{"formula": "Si(001)-(2×1) with SB steps having rebonded edges and H passivation away from the reaction site", "case": "reaction BCl3(g) → BCl2* + Cl* (dissociative adsorption) at the two atoms of the upper terrace's last dimer (bare Si and bare Si), 4.73 nm² surface cell", "xc": "HSE06-D3(BJ)//r²SCAN+rVV10 with a ωB97M-V cluster correction", "remark": "r2SCAN+rVV10 missed its lab check on barriers; a bare dimer is flat rather than buckled in some state; a barrierless path may exist", "ETS relative to separated reactants [eV]": -0.35, "reverse barrier height Eb,rev [eV]": 2.14}
{"formula": "bare Cu(111) surface", "case": "band of the Ru-O stretch of O bonded to Ru (one mode per cell) at the reacting site after the step RuO4 → RuO3* + O*, cell area 0.9 nm²", "xc": "PBEsol", "remark": "the product may have lower forms", "mean internuclear distance r of the bonds taking part in the stretch [Å]": 1.665}
{"formula": "In-Ga-O in the amorphous phase (In:Ga at. ratio 1:2)", "case": "O atom (bonded to 1 In and 2 Ga; 2.40 Å from the defect) at an O vacancy with one H 4.3 Å away (charge +1; as H on metal; the missing O was bonded to 1 In and 2 Ga; the metals nearest to the vacant site are Ga at 1.9 Å, In at 2.0 Å, Ga at 2.3 Å, In at 2.9 Å and Ga at 3.5 Å)", "xc": "r²SCAN", "remark": "such values missed their lab check; a learned potential made the glass", "¹⁷O quadrupole coupling C_Q (eQV_zz/h) [MHz]": 4.71, "EFG asymmetry parameter η": 0.55}
{"formula": "Al(CH3)3 adsorbed on Al-terminated γ-TiAl(110) precovered with 6.6 I per nm²", "case": "1.37 nm² cell", "xc": "RPBE//rev-vdW-DF2", "remark": "the same calculation in rev-vdW-DF2 missed its lab check on clean surfaces; the surface itself rearranges; may include a further rebuilding of the surface", "E_ads (negative if bound) [eV]": 0.14}
{"formula": "bare Ge(100) p(2×2) surface with tilted dimers", "case": "surface Ge atom (bonded to 3 Ge, and to Se of the adsorbate; 0.4 Å below the adsorbate-free surface's top heavy atom) beside reacted H2Se (split into HSe (on Ge) and H (on Ge)), surface coverage 0.78 nm⁻²", "xc": "PBEsol ΔSCF on r²SCAN+rVV10 geometries", "remark": "its lab check passed, but had no case like this; a 3p hole stands in for the 3d one; other products may be lower", "Ge 3d5/2 core ionization energy (relative to the vacuum level of the surface with no adsorbate, calibrated using one experimental peak) [eV]": 33.80, "XPS chemical shift of Ge 3d5/2 from the substrate component [eV]": -0.02}
{"formula": "α-cristobalite SiO2(101) surface with 4.9 single silanol groups/nm²", "case": "reaction Y-O-H* + SiH(NMe2)3 → Y-O-SiH(NMe2)2* + HNMe2 (next cycle's ligand exchange; following O-H* + YCp3 → O-Y(C5H5)2* + CpH and then O-Y(C5H5)2* + H2O → O-Y(C5H5)(OH)* + CpH and then O-Y(C5H5)(OH)* + H2O → O-Y(OH)2* + CpH; the grafted Y is bonded to three O and one OH of the surface), 1.63 nm² supercell", "xc": "rev-vdW-DF2//r²SCAN+rVV10", "remark": "not checked against measurements; a surface group had already gained or lost an atom, unlike in the equation; the reference surface relaxed to a lower form; the starting fragment isn't quite the equation's", "E_ads before reaction (negative = bound) [eV]": -1.13, "overall reaction energy ΔE (isolated reactants → isolated products) [eV]": -0.78, "E(separated products) − E(separated reactants) at the best site found [eV]": -1.53, "pre-desorption reaction energy E_rxn (vs. separated reactants) [eV]": -1.06, "ΔE_des (gaseous product) [eV]": 0.28}
{"formula": "hydroxylated monoclinic HfO2(001), with 7.6 bridging OH per nm², then modified (added HCl: 5.7 per nm²)", "case": "recoil ejection of Cl from the surface, kick along the outward normal to the Cl atom, which has no covalent bonds to the surface and is outermost, 1.06 nm² cell at 0 K", "xc": "r²SCAN", "Cl-H distance at its nearest contact with the surface (before the kick) [Å]": 1.91, "pre-kick Bader charge of the kicked Cl [e]": -0.73}
{"formula": "the gas-phase ligand exchange MnCp2 + Al(CH3)3 → Mn(CH3)Cp + Al(CH3)2Cp", "xc": "collision-limit rate theory on ωB97M-V//ωB97X-D3(BJ)", "remark": "not checked against measurements; no saddle was found, and the real rate may be far lower; a ground state's spin is unsure", "log10 of an upper bound on the fraction of collisions that lead to reaction at 100 °C in the high-pressure limit": -8.2, "log10 of an upper bound on the fraction of collisions that lead to reaction at 200 °C in the high-pressure limit": -6.4, "log10 of an upper bound on the fraction of collisions that lead to reaction at 300 °C in the high-pressure limit": -5.2, "log10 of an upper bound on the fraction of collisions that lead to reaction at 400 °C in the high-pressure limit": -4.4}
{"formula": "cubic yttrium oxide", "case": "silicon–vacancy complex (SiY–VY), charge -1, spin 1/2, on the Y site with 6 O at a mean 2.28 Å and the Y site with 6 O at a mean 2.28 Å, about C1 symmetry, nucleus: Y with 6 O at 2.19 to 2.53 Å, 2.19 Å from the atom with the most spin", "xc": "r²SCAN on HSE06 geometries", "remark": "this charge is never the stable one; the isotropic part lacks core polarization", "⁸⁹Y isotropic hyperfine coupling constant [MHz]": 9.25, "anisotropic ⁸⁹Y hyperfine parameter b (A∥ = a + 2b) [MHz]": 0.06}
{"formula": "an O vacancy near the interface of SiO2 on relaxed Si0.25Ge0.75(001)", "case": "0.3 Å into the amorphous SiO2 from interface 1, at a site bonded to 2 Si", "xc": "HSE06", "remark": "one site in one model; shallow levels aren't counted", "stable charge state across the Si0.25Ge0.75 band gap [e]": 0.00}
{"formula": "gas-phase abstraction Cu(P(CH3)3)(acac) + O → Cu(P(CH2)(CH3)2)(acac) + OH", "case": "acac: acetylacetonate", "xc": "PW6B95-D3(BJ)//ωB97X-D3(BJ)", "remark": "the same calculation in ωB97M-V missed its lab check on transition metals' reaction enthalpies", "enthalpy of reaction at 298 K [kJ mol⁻¹]": -22.8}
{"formula": "TiSi2 (titanium disilicide)", "sg": "Fddd", "case": "silicon-site potassium (KSi)", "xc": "PBEsol on r²SCAN geometries", "remark": "not checked against measurements", "solution energy of K relative to bulk K and bulk Si [eV]": 5.69}